Calculated properties

formula  symmetry  functional  result
BiSb3Se6  P21/m  r2SCAN+rVV10  electron effective mass mn* (density of states) 0.37 m₀; effective density of states in the conduction band at 300 K 5.5e+18 cm⁻³; E_CB2 − E_CB1 0.18 eV; mh* 0.71 m₀; mdh* 1.2 m₀; VB effective density of states at 300 K 3.3e+19 cm⁻³
Cr3Ba5O12F  No. 173  r2SCAN+U  electron effective mass mn* (density of states) 14 m₀; effective density of states in the conduction band at 300 K 1.3e+21 cm⁻³; E(next same-spin CB) − E(lowest CB) 0.00 eV; energy separation to the opposite-spin conduction band minimum 0.83 eV; mh* 37 m₀; mdh* 13 m₀
Ti4GeP6O24  No. 146  r2SCAN+U  electron effective mass mn* (density of states) 19 m₀; effective density of states in the conduction band at 300 K 2e+21 cm⁻³; E_CB2 − E_CB1 0.04 eV; mh* 10 m₀; mdh* 6.2 m₀; VB effective density of states at 300 K 3.9e+20 cm⁻³
ZnMgRbCl5  No. 15  r2SCAN+rVV10  electron effective mass mn* (density of states) 0.43 m₀; effective density of states in the conduction band at 300 K 7e+18 cm⁻³; E_CB2 − E_CB1 0.78 eV; mh* 4.6 m₀; mdh* 8.1 m₀; VB effective density of states at 300 K 5.8e+20 cm⁻³
YAgOSe  P4/nmm  r²SCAN  electron effective mass mn* (density of states) 0.27 m₀; effective density of states in the conduction band at 300 K 3.5e+18 cm⁻³; E_CB2 − E_CB1 1.59 eV; mh* 0.70 m₀; mdh* 2.8 m₀; VB effective density of states at 300 K 1.2e+20 cm⁻³
P2Te3O11  No. 14  r²SCAN  electron effective mass mn* (density of states) 3.7 m₀; effective density of states in the conduction band at 300 K 1.8e+20 cm⁻³; E_CB2 − E_CB1 0.00 eV; mh* 7.3 m₀; mdh* 8.6 m₀; VB effective density of states at 300 K 6.3e+20 cm⁻³
CsAgTiO3  C2/c  r²SCAN  electron effective mass mn* (density of states) 0.88 m₀; effective density of states in the conduction band at 300 K 2.1e+19 cm⁻³; E_CB2 − E_CB1 1.10 eV; mh* 1.9 m₀; mdh* 2.5 m₀; VB effective density of states at 300 K 1e+20 cm⁻³
CaK4Si3O9  No. 40  r²SCAN  electron effective mass mn* (density of states) 0.49 m₀; effective density of states in the conduction band at 300 K 8.5e+18 cm⁻³; E_CB2 − E_CB1 1.16 eV; mh* 23 m₀; mdh* 16 m₀; VB effective density of states at 300 K 1.6e+21 cm⁻³
Ba8P3NBr4  R-3m  r2SCAN+rVV10  electron effective mass mn* (density of states) 0.91 m₀; effective density of states in the conduction band at 300 K 2.2e+19 cm⁻³; E_CB2 − E_CB1 0.01 eV; mh* 7.0 m₀; mdh* 8.3 m₀; VB effective density of states at 300 K 6e+20 cm⁻³
PtYF7  No. 14  r²SCAN  electron effective mass mn* (density of states) 9.1 m₀; effective density of states in the conduction band at 300 K 6.9e+20 cm⁻³; E_CB2 − E_CB1 0.00 eV; mh* 8.2 m₀; mdh* 14 m₀; VB effective density of states at 300 K 1.3e+21 cm⁻³
C22H24CuN6O10  P-1  r2SCAN+rVV10  electron effective mass mn* (density of states) 11 m₀; effective density of states in the conduction band at 300 K 8.8e+20 cm⁻³; E(next same-spin CB) − E(lowest CB) 0.58 eV; energy separation to the opposite-spin conduction band minimum 0.58 eV; mh* 37 m₀; mdh* 7.9 m₀
MnLiFr2H6  No. 164  r²SCAN  electron effective mass mn* (density of states) 1.7 m₀; effective density of states in the conduction band at 300 K 5.6e+19 cm⁻³; E(next same-spin CB) − E(lowest CB) 0.08 eV; mdh* 25 m₀; VB effective density of states at 300 K 3.1e+21 cm⁻³; ΔE to next VB (same spin) 1.35 eV
PaSc2Ag2S6  No. 12  r²SCAN  electron effective mass mn* (density of states) 5.4 m₀; effective density of states in the conduction band at 300 K 3.2e+20 cm⁻³; E(next same-spin CB) − E(lowest CB) 0.00 eV; mh* 9.6 m₀; mdh* 6.9 m₀; VB effective density of states at 300 K 4.6e+20 cm⁻³
C15H9BrCrO3  P-1  r2SCAN+rVV10  electron effective mass mn* (density of states) 3.5 m₀; effective density of states in the conduction band at 300 K 1.6e+20 cm⁻³; E_CB2 − E_CB1 0.08 eV; mdh* 19 m₀; VB effective density of states at 300 K 2e+21 cm⁻³; energy separation between the two highest valence bands 0.00 eV
Fe2CrCl8  Cm  r2SCAN+U+rVV10  electron effective mass mn* (density of states) 12 m₀; effective density of states in the conduction band at 300 K 9.8e+20 cm⁻³; E(next same-spin CB) − E(lowest CB) 0.00 eV; energy separation to the opposite-spin conduction band minimum 1.96 eV; mh* 12 m₀; mdh* 8.4 m₀
K2NiF5  P4/mmm  r2SCAN+U  electron effective mass mn* (density of states) 22 m₀; effective density of states in the conduction band at 300 K 2.5e+21 cm⁻³; E(next same-spin CB) − E(lowest CB) 1.45 eV; mh* 1.9 m₀; mdh* 10 m₀; VB effective density of states at 300 K 8.2e+20 cm⁻³